First-principles data

Within rMS-RPBEl, molybdenum replacing niobium (12-fold site) in Be2 Nb3 (space group P4/mbm) (on 1 of 18 sublattice sites) is found to have a DOS within ~0.4 eV of E$_{F}$ of 0.860 states/eV per atom. Within DFT (PBEsol), scandium replacing zirconium in Al1 Pd9 Zr2 (space group P4/mmm) (on 1 of 4 sublattice sites) is found to have a DOS within ~0.4 eV of E$_{F}$ of 0.477 states/eV per atom. A neutral indium-on-palladium antisite in Hf1 In2 Pd1 (space group P4/mmm) (cell size N$_{atoms}$ = 32) was studied in r2SCAN+SOC, where its DOS within ~0.4 eV of E$_{F}$ equals 0.365 states/eV per atom. Within HISS, Ir2 Si2 Ta1 Zr1 (space group P2$_{1}$/m) is found to have a DOS within ~0.4 eV of E$_{F}$ of 0.348 states/eV per atom. Tantalum replacing titanium in Cr1 Ga3 Ti4 (space group I4/mmm) (on 1 of 16 sublattice sites) was studied in MS-PBEl, where its DOS within ~0.4 eV of E$_{F}$ equals 0.658 states/eV per atom. Within DFT (PBEsol), a neutral H interstitial in Ca2Pt7CuP3 (space group I-4m2) (26-atom cell) is found to have a DOS within ~0.4 eV of E$_{F}$ of 0.434 states/eV per atom. Within DFT (PBEsol), Ag substituting for Co in C15 NbCo2 (space group Fd-3m) (1 in 16) is found to have a DOS within ~0.4 eV of E$_{F}$ of 1.487 states/eV per atom. Within r2SCAN meta-GGA, a neutral indium vacancy in Cu2 In1 Ir1 Sc4 (space group R$\bar{3}$m) (cell size N$_{atoms}$ = 32) is found to have a DOS within ~0.4 eV of E$_{F}$ of 0.621 states/eV per atom. Within HSE06 hybrid DFT, Mo substituting for Nb (14-fold site) in Ta4Nb3V (space group P4/mmm) (1 in 12) is found to have a DOS within ~0.4 eV of E$_{F}$ of 1.128 states/eV per atom. Within r2SCAN+SOC, a neutral gold vacancy in Au1 Ga2 Zr1 (space group P4/mmm) (cell size N$_{atoms}$ = 32) is found to have a DOS within ~0.4 eV of E$_{F}$ of 0.394 states/eV per atom. A neutral platinum vacancy (next to 8 Fe and 4 Ni) in Fe4 Ni5 Pt3 (space group P4/mmm) (cell size N$_{atoms}$ = 48) was studied in r2SCAN meta-GGA, where its DOS within ~0.4 eV of E$_{F}$ equals 0.817 states/eV per atom, its spin polarisation in the vicinity of the Fermi level equals -64.72 %, its total magnetic moment per cell equals 68.47 μB and its maximum local spin moment equals 3.160 μB. Within r2SCAN+rVV10, silicon replacing carbon in rhombohedral Ni$_{3}$C (on 1 of 8 sublattice sites) is found to have a DOS within ~0.4 eV of E$_{F}$ of 0.566 states/eV per atom.